{"compound": "gas-phase dissociative electron attachment e⁻ + Hf(vinyl)Cl3 → HfCl3⁻ + C2H3", "method": "PBE0-D3(BJ)//ωB97X-D3(BJ)", "remark": "not checked against measurements", "thermochemical threshold energy at 0 K [eV]": 2.46}
{"compound": "gas-phase dissociative ionization e⁻ + GeH2(vinyl) → GeH(vinyl) + H⁺ + 2 e⁻", "method": "CCSD(T)//ωB97X-D3(BJ)", "remark": "not checked against measurements", "thermochemical threshold energy at 0 K [eV]": 15.93}
{"compound": "two-atom system of uncharged Sb and Hf in free space", "system": "most stable electronic state found, E = 0 for the dissociated atoms", "method": "scalar-relativistic Hartree-Fock", "remark": "not checked against measurements; lacks spin-orbit coupling, which matters here", "interaction energy (1.8 Å apart) [eV]": 12.69, "interaction energy (2 Å apart) [eV]": 5.139, "interaction energy (2.2 Å apart) [eV]": 1.686, "interaction energy (2.4 Å apart) [eV]": 0.387}
{"compound": "diamond-cubic Ge", "system": "F_i center, at the measured lattice, charge +1, atom: F with 2 Ge at 1.90 Å, part of the defect", "method": "HSE06 ΔSCF on r2SCAN geometries", "remark": "such values missed their lab check, which had only other elements; one k-point can split like atoms by about 0.3 eV", "core-level F 1s binding-energy shift (relative to interstitial F at charge -1) [eV]": 3.99}
{"compound": "dissociation step *CH3C(O)CHC(CH2)O → *CH3C(CH)O + *CH2CO on the (111) facet of Cu", "method": "harmonic transition-state theory on r2SCAN+rVV10//rev-vdW-DF2", "remark": "the same calculation in rev-vdW-DF2 missed its lab check on barriers", "log10 of the forward rate constant in s⁻¹ (200 °C)": -1.4, "log10 of the forward rate constant in s⁻¹ (300 °C)": 1.4, "log10 of the forward rate constant in s⁻¹ (400 °C)": 3.3, "log10 of the backward rate constant in s⁻¹ (300 °C, per site at unit coverages)": 11.0}
{"compound": "W2As3", "space_group": "C2/m", "system": "r2SCAN structure, axes b < c < a", "method": "r2SCAN with spin–orbit coupling + Boltzmann transport with a constant mean free path", "remark": "the same calculation in r2SCAN missed its lab check; a component's sign depends on the scattering that is assumed", "ordinary weak-field Hall coefficient at 295 K (negative if electron-like) (averaged over directions) [×10⁻¹⁰ m³/C]": -0.933}
{"compound": "Zr2PdSb3", "space_group": "P-4m2, no. 115", "system": "relaxed using the r2SCAN functional", "method": "DFT (r2SCAN)", "mean Fermi velocity [×10⁵ m/s]": 6.03}
{"compound": "Σ7 (321)[-111] symmetric tilt grain boundary in fluorite CoSi2", "method": "r2SCAN + Landauer transport", "remark": "this method missed its lab check on pure metals' clean boundaries", "specific resistance [fΩ m²]": 1.97, "mean electron reflection probability [%]": 61.4, "Landauer conductance per area [×10¹⁵ S/m²]": 0.3111}
{"compound": "Al in place of one Ni atom 0.5 Å below the Ni/Si-terminated NiSi(111) surface", "system": "axes b < a < c", "method": "r2SCAN+rVV10 on rescaled rev-vdW-DF2 geometries", "remark": "the same calculation in rev-vdW-DF2 missed its lab check on pure metals", "substitution energy (Al taken from solid Al, Ni returned to ferromagnetic solid Ni) [eV]": 0.34, "segregation energy (from the like site 4.0 Å deep, negative if this site is favored) [eV]": -1.69}
{"compound": "elementary step MoCl5* → MoCl4* + Cl* on O-covered Mo(110) with 6.2 preadsorbed O atoms per nm²", "system": "supercell area of 1.12 nm²", "method": "r2SCAN+rVV10//rev-vdW-DF2", "remark": "the same calculation in rev-vdW-DF2 missed its lab check on clean surfaces' barriers; the layer rearranges into a higher form than its reference, and a lower one may exist; it may split as it lands; the saddle has no imaginary mode on a rigid slab", "activation barrier from the adsorbed reactant [eV]": 0.06}
{"compound": "clean InP(110) slab", "system": "S atom (bonded to H and C, and to In of the surface) of intact adsorbed EtSH, surface coverage 0.68 nm⁻²", "method": "HSE06 ΔSCF on r2SCAN+rVV10 geometries", "remark": "not checked against measurements", "core-level S 2p3/2 binding-energy shift (relative to S bonded to H and C in gaseous EtSH) [eV]": -0.50}
{"compound": "amorphous oxide with a metal composition of In:Ga:Zn = 2:1:1", "system": "In atom (with a share of the trapped electrons; neighbours O at 2.10, 2.14 and 2.26 Å; nearest metal Zn at 2.76 Å; 4.51 Å from the defect) at an O vacancy holding one H (charge -1; as H on metal; the missing O was bonded to 2 Ga and 1 Zn; nearest metals Ga at 1.7 Å, Ga at 1.9 Å, Zn at 2.4 Å, Ga at 2.6 Å and Ga at 3.7 Å)", "method": "DFT (r2SCAN)", "remark": "a learned potential made the glass; the structure isn't a minimum in HSE06; metals trap two of the electrons, and in HSE06 such forms are almost never as stable as charge +1", "gain of s electrons in the atom's sphere (relative to the same atom without the defect)": 0.17}
{"compound": "α-cristobalite SiO2(101) with 4.9 single silanols per nm²", "system": "reaction O-SiMe2(NMe2)* + N2O → O-SiMe(NMe2)(OMe)* + N2 (oxidant's insertion; following O-H* + SiMe2(NMe2)2 → O-SiMe2(NMe2)* + HNMe2; the grafted Si is bonded to one O of the surface), 1.63 nm² cell", "method": "rev-vdW-DF2//r2SCAN+rVV10", "remark": "not checked against measurements", "activation barrier (from the adsorbed state) [eV]": 2.50, "transition-state energy (relative to the separated reactants) [eV]": 2.27, "reverse barrier (from the adsorbed products) [eV]": 5.14, "overall barrier (largest rise from any state to a later one, desorption included) [eV]": 2.50}
{"compound": "stepped Cl-covered Si(001)-(2×1) with SB steps of the rebonded type", "system": "reaction SiH4(g) + Cl* → H* + SiH3Cl(g) (exchange with a surface group; the two bonds swap partners) at a surface Si atom that is rebonded to a step, 4.73 nm² supercell", "method": "transition-state theory on r2SCAN+rVV10", "remark": "not checked against measurements", "log10 of the rate of crossing the barrier in s⁻¹ (from the gas at 1 Torr, per free site, 400 °C)": -7.8, "log10 of the rate of crossing the barrier in s⁻¹ (from the gas at 1 Torr, per free site, 600 °C)": -5.2, "log10 of the rate of crossing the barrier in s⁻¹ (from the gas at 1 Torr, per free site, 800 °C)": -3.6, "log10 of the rate of crossing the barrier in s⁻¹ (from the gas at 1 Torr, per free site, 1000 °C)": -2.4, "log10 of the rate constant of crossing the barrier in s⁻¹ (from the adsorbed state, 400 °C)": -0.2}
{"compound": "H2S on the (0001) face of β-Si3N4 with surface densities of 6.0 nm⁻² Cl and 6.0 nm⁻² NH", "system": "0.67 intact molecules per nm²", "method": "RPA+rSE@PBEsol//r2SCAN+rVV10", "remark": "not checked against measurements", "adsorption energy (negative if bound) [eV]": -0.15}
{"compound": "amorphous indium-gallium oxide (3:1 In:Ga)", "system": "Ga atom (bonded to 5 O at 1.84 to 2.16 Å), quenched, defect-free, sample ID 4", "method": "HSE06 on r2SCAN geometries", "remark": "such values missed their lab check; a learned potential made the glass", "quadrupole coupling C_Q of ⁷¹Ga [MHz]": -22.4}